Calculated properties

[DFT (r2SCAN)] gallium(III) phosphide (F-43m), P-core undissociated 60° dislocation with In on the Ga site,, Burgers vector 1/2⟨110⟩, line along ⟨110⟩, glide plane (111), core structure: glide set, with a 5/7 ring and a single period, one defect per 15.4 Å of line (remark: this method missed its lab check in Si): E_b to the dislocation (E_b > 0 attractive), E_F − E_VBM = 0.38 eV = 0.56 eV, E_b to the dislocation (E_b > 0 attractive), E_F − E_VBM = 1.11 eV = 0.56 eV